With AM05, we obtain for a Lu substitutional on Ba (9-fold site) in Ba5V5O14 (space group #164) (1 of 5 replaced) a mean density of states in a window of roughly ±0.4 eV centred on E_F of 0.396 states/eV per atom, a spin polarization ratio near the Fermi energy of 31.92 %, a total magnetic moment per cell of 5.393 μ_B and a highest spin moment of any atom of 1.914 μ_B.
With DFT-HSE06, we obtain for a C substitutional on S (site 1 of 3) in AgCu2PS4 (space group #31) (1 of 16 replaced) a calculated widest band gap in the vicinity of the Fermi level of 1.286 eV, a calculated energy of the lowest unoccupied state relative to the highest occupied state of 0.893 eV, a total magnetic moment per cell of 2 μ_B and a highest spin moment of any atom of 0.554 μ_B.
With AM05, we obtain for a Ga substitutional on Hf in B1 hafnium carbide (1 of 16 replaced) a ΔE_sub of 5.87 eV.
Calculations on the (010) surface of Pd2B (space group Pnnm) (12.7 Å film) with optB88-vdW yield a mean density of states in a window of roughly ±0.2 eV centred on E_F of 0.312 states/eV per atom.
With DFT-r2SCAN, we obtain for a neutral Al vacancy (site 3 of 3) in TiRh6Al5 (space group #65) (36-atom host supercell) a mean density of states in a window of roughly ±0.4 eV centred on E_F of 0.295 states/eV per atom.
With DFT-HSE06, we obtain for BaSrNiF6 (space group #156) a Hill shear modulus of 26.55 GPa, an isotropic Young's modulus in the Voigt–Reuss–Hill (VRH) scheme of 71.43 GPa, a highest spin moment of any atom of 1.787 μ_B, a Poisson's ratio (Voigt–Reuss–Hill average) of 0.345, a longitudinal acoustic velocity (polycrystalline average) of 4.581 km/s and a polycrystalline shear wave velocity of 2.228 km/s.
Calculations on Hf4Zr4MoW3Ir4 (space group #215) with DFT (LDA) yield a mean density of states in a window of roughly ±0.4 eV centred on E_F of 0.739 states/eV per atom and a HfZrMoIr–HfZrWIr mixing energy (F-43m endmembers as reference) of 0.220 meV/atom.
Calculations on KTlCu2Cl4 (010) (space group #23) (18.4 Å thick layer) with SCAN+rVV10 (remark: doubtful: it includes the strain energy of another functional's geometry) yield a surface energy of 0.28 J/m^2.
Calculations on CuGe2As3 (010) (space group #9) (17.8 Å thick layer) with vdW-DF2 (remark: doubtful) yield an electron work function of 4.92 eV.
With DFT-r2SCAN, we obtain for a neutral Rh vacancy (next to 2 Ga, 8 Rh and 2 V) in VRh6Ga (space group #123) (32-atom host supercell) a mean density of states in a window of roughly ±0.4 eV centred on E_F of 0.880 states/eV per atom.
With DFT-HSE06, we obtain for CaPdF4 (space group I4/mcm) a calculated energy of the lowest unoccupied state relative to the highest occupied state of 3.394 eV.
With DFT-r2SCAN, we obtain for a Na substitutional on Cr in alpha-TiCr2 (1 of 16 replaced) a cell parameter a of 6.885 Å, a ⟨d⟩ from the doped site to its 6 NNs of 2.558 Å and a per-atom volume change ΔV/V_0 of 2.678 %.